DFT results

| formula | symmetry | functional | magnetic moment [μB/atom] |
|---|---|---|---|
| Ni4Rh2Zn | C2/m | r2SCAN | 0.6 |
| TaCo2Cu | P4/mmm | r2SCAN | 0.0 |
| Cs3CuCd2F9 | C2/m | r2SCAN | 0.0 |
| ZrMn6AlSn5 | P-6m2 | r2SCAN | 0.0 |